Q: What does HSE06+BSE give for TlNa₂KBrCl₃ in No. 6?
A: The ground-state direct-exciton binding energy is 0.779 eV, the E_opt (first bright exciton) is 3.880 eV and the BSE refractive index at 589 nm is 2.021.

Q: What does DFT-PBEsol give for TaTi3CN3 in P3m1 (on the lattice of TaW3CN3)?
A: The average DOS within approximately ±0.2 eV of the Fermi level is 0.632 states/eV per atom, the spin polarisation in the vicinity of the Fermi level is 23.50 % and the largest single-site spin moment (m_max) is 0.214 μ_B.

Q: What does hybrid DFT (HSE06) give for Al₉Nb₂Ti in No. 69?
A: The bulk modulus B is 129 GPa.

Task: estimate the TASK result for GaCuLi₂F₆ in No. 12.
Answer: electron effective mass m* 0.92 mₑ

Task: estimate the HISS result for TaNa₃SeS₃ in No. 8 (remark: doubtful).
Answer: hole effective mass m_h* harmonically averaged over directions 2.017 mₑ

Task: estimate the DFT (r2SCAN) result for CuPN2 in I-42d (-1.6% biaxial strain in the (110) plane).
Answer: ε_zz (z normal to the (110) plane) 1.343 %

Task: estimate the DFT-PBEsol result for ordered InP₀.₈As₀.₂ in No. 82.
Answer: bulk modulus B 65 GPa

Q: What does DFT-PBEsol give for SnAu₂Sb in No. 166 (biaxially strained by -0.75% in the (112̄0) plane)?
A: The frequency of the lowest Γ-point optical mode (negative values denote imaginary frequencies) is 79.63 cm⁻¹.

Q: What does optB88-vdW give for MnCr₂Ta in No. 216?
A: The computed bandgap energy is 0.00 eV.

Q: What does DD-r2SCANH give for NaBrF2 in P63/mmc (-0.5% uniaxial strain along [0001])?
A: The computed lowest direct band-gap energy E_dir is 5.711 eV.

Q: What does r2SCAN+SOC give for ZrLaGe in No. 69?
A: The average DOS within approximately ±0.4 eV of the Fermi level is 1.197 states/eV per atom.

Task: estimate the DFT (r2SCAN) result for zinc-blende Si₀.₅Ge₀.₅ (under 6 GPa).
Answer: a-axis lattice constant 5.431 angstrom, density ρ 4.177 g cm⁻³, average nearest-neighbour interatomic distance 2.352 angstrom, minimum distance from Ge to its nearest neighbors 2.352 angstrom, longest Ge bond length in the first coordination shell 2.352 angstrom and (V − V_0)/V_0 -5.982 %